PET-MAD-S 1.6 (machine-learned potential) predicts that Hf4NbC4 in I4/m, No. 87 (-2% biaxial strain in the (001) plane) has a volume of 13.0 Å³ per atom.

PBEsol predicts that CoPd4 in I4/m (spins alternating (001) planes) has a volume of 13.9 Å³ per atom.

r2SCAN gives HgZn3SSe3 in Cm, No. 8 a volume of 23.4 Å³ per atom.

r2SCAN+rVV10 gives Sr2AlNbO6 in Fm-3m (+1.5% biaxial strain in the (111) plane) a volume of 12.0 Å³ per atom.

PET-MAD-S 1.6 (machine-learned potential) gives PbSn2HgS4 in Cmmm, No. 65 a volume of 24.2 Å³ per atom.

r2SCAN predicts that LiLa2FeO6 in R-3 (-3% biaxial strain in the (11-20) plane) (remark: not the ground state) has a volume of 10.8 Å³ per atom.

PBEsol gives MnAl6Ge2 in P-62m, No. 189 a volume of 15.7 Å³ per atom.

r2SCAN predicts that Sc2Hf5ZrN8 in I4/mmm has a volume of 11.5 Å³ per atom.

r2SCAN gives Y2Zn2Cd in P4/mbm a volume of 22.6 Å³ per atom.

SevenNet-0 (machine-learned potential) gives CoPd5 in P-6m2, No. 187 (-0.8% biaxial strain in the (0001) plane) a volume of 14.7 Å³ per atom.

PBEsol predicts that Ti4GeC2P in P-6m2, No. 187 (+1% uniaxial strain along [11-20]) has a volume of 12.7 Å³ per atom.

PBEsol predicts that Sc3ZnN in Cmcm has a volume of 16.5 Å³ per atom.